DFT results

crystal	case	method	remark	result
reaction Mo(C3H5)(C5H5)(CO)2 + AlH(CH$_3$)$_2$ → MoH(C5H5)(CO)2 + Al(CH$_2$CHCH$_2$)(CH$_3$)$_2$ in the gas phase	-	ωB97X-D3(BJ)	-	TS entropy at 298 K and 1 bar relative to separated reactants (singlet pathway, step 1 of 2) -183.9 J/(mol K); zero-point energy contribution to the transition-state enthalpy relative to the separated reactants (singlet pathway, step 1 of 2) 3.3 kJ mol⁻¹
homogeneous gas-phase conversion of RhCl3 to Rh(N(CH3)2)Cl2 by ligand exchange with Al(N(CH3)2)3 releasing Al(N(CH3)2)2Cl	-	ωB97X-D3(BJ)	a ground state's spin is unsure; spin-contaminated	TS entropy at 298 K and 1 bar relative to separated reactants (singlet pathway, step 2 of 2) -191.4 J/(mol K); zero-point energy contribution to the transition-state enthalpy relative to the separated reactants (singlet pathway, step 2 of 2) 3.3 kJ mol⁻¹
gas-phase formation of ReClF$_5$ and Al(CH$_3$)$_2$F from ReF$_6$ and Al(CH$_3$)$_2$Cl via ligand exchange	-	ωB97X-D3(BJ)	-	transition-state entropy at 298 K and 1 bar (relative to the separated reactants, doublet path, step 2 of 2) -184.9 J/(mol K); zero-point contribution to the transition-state enthalpy (relative to the separated reactants, doublet path, step 2 of 2) 7.6 kJ/mol
Pt(CH$_3$O)Cl(CO)$_2$ + CH$_3$OH → Pt(CH$_3$O)$_2$(CO)$_2$ + HCl (gas-phase protonolysis)	-	ωB97X-D3(BJ)	-	TS entropy at 298 K and 1 bar relative to separated reactants (singlet pathway, step 1 of 2) -168.6 J/(mol K); zero-point energy contribution to the transition-state enthalpy relative to the separated reactants (singlet pathway, step 1 of 2) 2.7 kJ mol⁻¹
gas-phase formation of InCl$_2$F and SiClF$_3$ from InCl$_3$ and SiF$_4$ via ligand exchange	-	ωB97X-D3(BJ)	-	activation entropy ΔS‡ at 298 K and 1 bar relative to the separated reactants, singlet path -156.8 J/(mol K); zero-point energy correction to the transition-state enthalpy relative to separated reactants, singlet pathway 1.9 kJ mol⁻¹
gas-phase silylation reaction Ti(N(CH$_3$)$_2$)4 + SiH$_2$Cl$_2$ → Ti(N(CH$_3$)$_2$)3(SiHCl$_2$) + HN(CH$_3$)$_2$	-	ωB97X-D3(BJ)	-	TS entropy at 298 K and 1 bar relative to separated reactants (singlet pathway, step 2 of 2) -192.9 J/(mol K); zero-point energy contribution to the transition-state enthalpy relative to the separated reactants (singlet pathway, step 2 of 2) 18.7 kJ mol⁻¹
gas-phase reaction between Pt(acac)2 and BCl$_3$ that forms Pt(acac)Cl and BCl$_2$OC(CH$_3$)(CHC(CH$_3$)(O))	acac: acetylacetonate	ωB97X-D3(BJ)	-	TS entropy at 298 K and 1 bar relative to separated reactants (singlet pathway, step 2 of 2) -166.4 J/(mol K); zero-point energy contribution to the transition-state enthalpy relative to the separated reactants (singlet pathway, step 2 of 2) 2.6 kJ mol⁻¹
Pt(OH)F$_5$ + H$_2$O → Pt(OH)$_2$F$_4$ + HF (gas-phase protonolysis)	-	ωB97X-D3(BJ)	-	TS entropy for step 2 of 2 at 298 K and 1 bar relative to the separated reactants, triplet path -125.3 J/(mol K); zero-point term in the enthalpy of activation of step 2 of 2 on the triplet pathway, referenced to separated reactants -0.2 kJ mol⁻¹
gas-phase formation of Ti(CH$_3$)F$_3$ and Ga(CH$_3$)$_2$F from TiF$_4$ and Ga(CH$_3$)$_3$ via ligand exchange	-	ωB97X-D3(BJ)	-	TS entropy at 298 K and 1 bar relative to separated reactants (singlet pathway, step 1 of 2) -177.4 J/(mol K); zero-point energy contribution to the transition-state enthalpy relative to the separated reactants (singlet pathway, step 1 of 2) 7.6 kJ mol⁻¹
gas-phase oxidative addition Rh(MeCp) + PH3 → RhH(MeCp)(PH2)	-	ωB97X-D3(BJ)	-	TS entropy for step 2 of 2 at 298 K and 1 bar relative to the separated reactants, triplet path -151.6 J/(mol K); zero-point term in the enthalpy of activation of step 2 of 2 on the triplet pathway, referenced to separated reactants 2.2 kJ mol⁻¹
gas-phase protolysis Ru(C2H5)Cp(CO)2 + HBr → RuCpBr(CO)2 + C2H6	-	ωB97X-D3(BJ)	-	TS entropy at 298 K and 1 bar relative to separated reactants (singlet pathway, step 1 of 2) -149.2 J/(mol K); zero-point energy contribution to the transition-state enthalpy relative to the separated reactants (singlet pathway, step 1 of 2) -0.6 kJ mol⁻¹
gas-phase ligand exchange MoO2I2 + Al(N(CH3)2)3 → MoO2(N(CH3)2)I + Al(N(CH3)2)2I	-	ωB97X-D3(BJ)	-	TS entropy at 298 K and 1 bar relative to separated reactants (singlet pathway, step 2 of 2) -211.2 J/(mol K); zero-point energy contribution to the transition-state enthalpy relative to the separated reactants (singlet pathway, step 2 of 2) 7.7 kJ mol⁻¹